Simulation summary

FePd (iron palladium) (space group P3m1, No. 156) was studied in PET-OMat-S (machine-learned potential), where its atomic volume equals 13.9 Å³ per atom.
Within HSE06@PBE, ordered Al0.5Ga0.5N (space group P3m1, No. 156) is found to have a calculated lowest direct bandgap of 4.219 eV.